Simulation summary

rev-vdW-DF2 predicts that Al(C₅H₅)(N(CH₃)₂)2 adsorbed on the RuAl(110) slab with both Al and Ru in its terminating layer (remark: an adsorbate's ring lies on the surface, and has nearly left its metal) has a shortest Al–Ru bond length between adsorbate and surface of 2.62 Å, a shortest aluminum-aluminum bond from adsorbate to surface of 2.63 Å, a shortest N–Ru bond length between adsorbate and surface of 2.28 Å, a shortest C–Ru bond length between adsorbate and surface of 2.23 Å, a d_Al–N of the adsorbed species of 1.90 Å and a d_C–N of the adsorbed species of 1.47 Å.